| Compound | Space group | System | lab value | Theory | Relative coherence contribution to the lattice thermal conductivity at 300 K (BTE, machine-learned potential) [%] | Four-phonon scattering fraction for heat-carrying phonons at 300 K (BTE, MLIP) [%] | Phonon mean-free-path at a normalised accumulated thermal conductivity of 0.5 at 300 K (Peierls–Boltzmann equation, ML interatomic potential) [nm] | κ_L along a at 300 K (MLIP, BTE) [W/m·K] | Lattice thermal conductivity along the b axis at 300 K from the Boltzmann transport equation with a machine-learning potential [W/m·K] | κ_L,c(300 K) from MLIP + phonon BTE [W/m·K] |
|---|---|---|---|---|---|---|---|---|---|---|
| niobyl arsenate | P-1, no. 2 | temperature: 300 | - | Boltzmann equation in PET-MAD, on a structure that the potential relaxed and DFT didn't | 2.00 | 2.0 | 48.2 | 13.21 | 18.07 | 11.78 |
| trizinc diarsenide | P-42_1m, no. 113 | temperature: 300 | Zn3As2 (phase not stated): thermal conductivity = 2.2 W/(m K) (300 K) | Boltzmann equation in PET-MAD, on a structure that the potential relaxed and DFT didn't | 15.59 | 10.5 | 22.3 | 1.49 | 1.49 | 1.71 |
| BaSr3OTe3 | P4/nmm, no. 129 | temperature: 300 | - | Boltzmann equation in PET-MAD, on a structure that the potential relaxed and DFT didn't | 7.85 | 14.0 | 10.8 | 3.57 | 3.57 | 0.83 |
| KTlGeTe3 | Pnma, no. 62 | temperature: 300 | - | Boltzmann equation in PET-MAD, on a structure that the potential relaxed and DFT didn't | 35.80 | 14.2 | 15.0 | 0.28 | 0.27 | 0.22 |
| indium tribromide | P-3, no. 147 | temperature: 300 | - | Boltzmann equation in PET-MAD, on a structure that the potential relaxed and DFT didn't | 42.61 | 8.5 | 19.2 | 0.62 | 0.62 | 0.74 |
| Fe8OsAl6Si9 | P-1 | temperature: 300 | - | Boltzmann equation in PET-MAD, on a structure that the potential relaxed and DFT didn't | 11.00 | 4.0 | 38.3 | 6.09 | 4.96 | 5.33 |
| TmPO4 | I41/amd | temperature: 300 | - | Boltzmann equation in PET-OMat, on a structure that the potential relaxed and DFT didn't | 2.02 | 5.3 | 63.1 | 10.34 | 10.34 | 17.16 |
| KAl2SnBi3 | R3m, no. 160 | temperature: 300 | - | Boltzmann equation in PET-MAD, on a structure that the potential relaxed and DFT didn't | 1.88 | 14.5 | 31.7 | 3.61 | 3.61 | 1.14 |
| RbInHf2N4 | R-3m, no. 166 | temperature: 300 | - | Boltzmann equation in PET-MAD, on a structure that the potential relaxed and DFT didn't | 2.46 | 9.1 | 22.1 | 12.74 | 12.74 | 4.24 |
| Ba2LuSbO6 | Fm-3m, no. 225 | temperature: 300 | - | Boltzmann equation in PET-MAD, on a structure that the potential relaxed and DFT didn't | 5.47 | 19.8 | 11.4 | 5.76 | 5.76 | 5.76 |
| LiFeO2 | R-3m | temperature: 300, grain: 20 | - | Boltzmann equation in PET-OMat, on a structure that the potential relaxed and DFT didn't | 6.00 | 16.3 | 10.4 | 8.15 | 8.15 | 3.58 |
| Tl2In10Sn3Te19 | C2, no. 5 | temperature: 300 | - | Boltzmann equation in PET-MAD, on a structure that the potential relaxed and DFT didn't | 41.66 | 13.7 | 20.4 | 0.24 | 0.17 | 0.20 |